cubic intermetallic Co₈TiMn₃Ga₄ in Pm3̄m, cubic was studied in PBEsol+DMFT, where its largest lasting moment of a d shell in the paramagnet equals 3.295 μB and its largest instantaneous moment of a d shell equals 3.505 μB.

Within PBEsol+DMFT, cubic BaSrLaFeO₆ in F4̄3m, cubic (remark: not the ground state) is found to have a largest lasting moment of a d shell in the paramagnet of 2.934 μB and a largest instantaneous moment of a d shell of 3.187 μB.

Within PBEsol+DMFT, defect chalcopyrite MnGa₂Se₄ (under uniaxial strain of +1% in the [001] direction, other dimensions fixed) is found to have a largest lasting moment of a d shell in the paramagnet of 4.812 μB and a largest instantaneous moment of a d shell of 4.832 μB.

Within PBEsol+DMFT, rhombohedral intermetallic Ti₂Ta₅ in R3̄m, rhombohedral is found to have a largest lasting moment of a d shell in the paramagnet of 0.271 μB, a largest instantaneous moment of a d shell of 1.626 μB and a mass enhancement of the quasiparticles of 1.095.

hexagonal CoCN₂ in P6₃/mmc, hexagonal was studied in PBEsol+DMFT, where its largest lasting moment of a d shell in the paramagnet equals 0.288 μB, its largest instantaneous moment of a d shell equals 1.327 μB and its mass enhancement of the quasiparticles equals 1.589.

Within PBEsol+DMFT, tetragonal La₂NiAl₄Si₂ (lanthanum nickel aluminum silicide) in I4/mmm, tetragonal is found to have a largest lasting moment of a d shell in the paramagnet of 0.003 μB, a largest instantaneous moment of a d shell of 0.961 μB and a mass enhancement of the quasiparticles of 1.015.

Within PBEsol+DMFT, cubic intermetallic La₃RuPb in Pm3̄m, cubic is found to have a largest lasting moment of a d shell in the paramagnet of 0.037 μB, a largest instantaneous moment of a d shell of 1.437 μB and a mass enhancement of the quasiparticles of 1.013.

trigonal Pb₂MnO₃ (lead manganese oxide) in P3̄m1, trigonal (same cell size and shape as Ba₂MnO₃) was studied in PBEsol+DMFT, where its largest lasting moment of a d shell in the paramagnet equals 4.885 μB and its largest instantaneous moment of a d shell equals 4.897 μB.

Within PBEsol+DMFT, tetragonal CoGaGe (cobalt gallium germanide) in P4/nmm, tetragonal ((001) in-plane biaxial strain of +1.2%) is found to have a largest lasting moment of a d shell in the paramagnet of 0.301 μB, a largest instantaneous moment of a d shell of 1.381 μB and a mass enhancement of the quasiparticles of 1.506.

Within PBEsol+DMFT, cubic intermetallic TaW₂Cu in Fm3̄m, cubic is found to have a largest lasting moment of a d shell in the paramagnet of 0.009 μB, a largest instantaneous moment of a d shell of 0.515 μB and a mass enhancement of the quasiparticles of 1.002.

trigonal TiPtSe₂Te₂ in P3̄m1, trigonal was studied in PBEsol+DMFT, where its largest lasting moment of a d shell in the paramagnet equals 0.128 μB, its largest instantaneous moment of a d shell equals 1.550 μB and its mass enhancement of the quasiparticles equals 1.137.

Within PBEsol+DMFT, tetragonal intermetallic CoZn in P4/mmm, tetragonal is found to have a largest lasting moment of a d shell in the paramagnet of 0.790 μB, a largest instantaneous moment of a d shell of 1.486 μB and a mass enhancement of the quasiparticles of 2.606.

Within PBEsol+DMFT, FeSn2 in I4/mcm is found to have a largest lasting moment of a d shell in the paramagnet of 1.180 μB, a largest instantaneous moment of a d shell of 2.007 μB and a mass enhancement of the quasiparticles of 3.179.

Within PBEsol+DMFT, trigonal NbW₃S₃Se₅ in P3m1, trigonal (P = 3 GPa) is found to have a largest lasting moment of a d shell in the paramagnet of 0.201 μB, a largest instantaneous moment of a d shell of 1.705 μB and a mass enhancement of the quasiparticles of 1.102.

Within PBEsol+DMFT, cubic intermetallic CaCoZn₃ in Pm3̄m, cubic (P = 15 GPa) is found to have a largest lasting moment of a d shell in the paramagnet of 0.077 μB, a largest instantaneous moment of a d shell of 1.198 μB and a mass enhancement of the quasiparticles of 1.114.

tetragonal Ti₄O₅ (titanium oxide) in I4/m, tetragonal ((001) in-plane biaxial strain of -1%) was studied in PBEsol+DMFT, where its largest lasting moment of a d shell in the paramagnet equals 0.147 μB, its largest instantaneous moment of a d shell equals 1.433 μB and its mass enhancement of the quasiparticles equals 1.349.